Within r2SCAN+rVV10, the etch step (*O)Si(OH)3 + H2O(g) + H2O(g) → *OH + H2O(g) + Si(OH)4(g) (H2O breaking the last Si-O back bond, with a second H2O as the proton's relay; once the site has reacted with 2 H2O) on amorphous Si$_2$N$_2$O surface with 1.7 NH$_2$/nm², 3.4 OH/nm² and 3.4 NH/nm² (at the Si that starts bonded to O at 1.62, O at 1.62, O at 1.63 and O at 1.63 Å, whose 1.62 Å bond breaks, 1.18 nm² cell) (remark: this method missed its lab check on barriers; a higher saddle may lie on the way; its edge-sharing tetrahedra may be unusually reactive; one patch of a glass that a learned potential made; one site of one small amorphous model; the surface is metastable, as it has a lower form) is found to have an activation barrier (from the adsorbed state) of 0.96 eV, a transition-state energy (relative to the separated reactants) of -0.27 eV, a reverse barrier (from the adsorbed products) of 0.57 eV and an overall barrier (largest rise from any state to a later one, desorption included) of 2.11 eV.

Within rev-vdW-DF2//r2SCAN+rVV10, the reaction NH3(g) → NH2* + H* (dissociative adsorption) at neighbouring atoms of two dimers in one row (bare Si and bare Si) on clean (001) surface of silicon with 2×1 periodicity (2.36 nm² cell) (remark: r2SCAN+rVV10 missed its lab check on barriers; a state with two lone dangling bonds may have a lower, spin-polarized form) is found to have an activation barrier (from the adsorbed state) of 0.82 eV, a transition-state energy (relative to the separated reactants) of -0.65 eV and a reverse barrier of 1.09 eV.